Computed values

According to PET-MAD-S 1.6 (machine-learned potential), InSbF6 (C2/m) (+3% uniaxial strain along [100]) has a ΔE vs. the undeformed cell of 0.942 meV/atom and a longitudinal stress in uniaxial tension (+) or compression (−) of 0.598 GPa.

According to r²SCAN, CuPd3Au2Sn8 (Pm) has a Cu-site bond length averaged over the 8 nearest neighbours of 2.747 Å.

At the r²SCAN level, V2TiReS8 (Amm2, #38) (remark: doubtful: it includes the strain energy of another functional's geometry) shows a heat of formation of -1.03 eV per atom.

According to PET-OMat-S (machine-learned potential), Rh8Cu (I4/mmm, #139) has an elastic constant C44 of 143.6 GPa, a ν_VRH of 0.280, a polycrystalline P-wave velocity of 5.685 km s⁻¹, a transverse sound velocity vt of the polycrystalline aggregate of 3.142 km s⁻¹ and a ΘD (elastic) of 433.8 K.

At the r²SCAN level, Mo6Co7 mu phase shows a heat of formation of 0.07 eV per atom.

According to r²SCAN, ordered Co2Ge0.5Si0.5 (P4/mmm, #123) has a density of 7.438 g/cc, a mean nearest-neighbour distance of 2.277 Å, a lattice parameter a of 3.762 Å, a c of 5.307 Å and a Co-site bond length averaged over the 4 nearest neighbours of 2.302 Å.

According to HSE06+BSE, Ta2O5 (C2/m, #12) has a binding energy E_bind of the lowest momentum-direct exciton of 0.709 eV, an energy of the first bright exciton of 4.039 eV and an index of refraction at 589 nm (excitons included) of 2.092. Experimentally, Ta2O5 (phase not stated) has a refractive index of 2.28 (at 400 nm).

According to MS0, TiV2Mn (Fm-3m) (on the lattice of TiV2Mo) (remark: doubtful) has a DOS within ~0.2 eV of EF of 0.597 states/eV per atom, a Fermi-surface average of vF of 1.737 10⁵ m/s, a spin polarization near the Fermi level of -83.45 % and a largest local magnetic moment (spin contribution) of 2.977 Bohr magnetons.

At the WC level, ZrMnGaC (P-6m2, #187) (keeping the TiMnGaC lattice) shows a total magnetic moment per atom of 0.23 μ_B/atom.

At the PET-MAD-S 1.6 (machine-learned potential) level, TaRuCu3Pt (Cm, #8) (Cm configuration, 33% heteroatomic pairs) shows an energy relative to the ordered R3m structure of 47.29 meV/atom.

At the SevenNet-l3i5 (machine-learned potential) level, Rh5CoAl6 (Cmmm, #65) (remark: without LO-TO splitting) shows a top zone-centre optical mode of 392 cm⁻¹.

At the HSE level, HfSi3C4 (Amm2, #38) (atomic ordering with Amm2 symmetry) shows a calculated band gap of 1.85 eV.

According to r²SCAN, HfTa2AlC3 (R3m, #160) has a heat of formation of -0.56 eV per atom.

At the r²SCAN level, CrWN2 (Pmm2, #25) shows a DOS within ~0.2 eV of EF of 0.637 states/eV per atom and a Fermi-surface average of vF of 3.266 10⁵ m/s.

According to HSE, Sn2HgZn2Te5 (R3m, #160) has a calculated min. direct gap of 0.876 eV.

At the r²SCAN level, ZrGe4SiN8 (I-4) shows an electron effective mass m* of 0.28 m_e.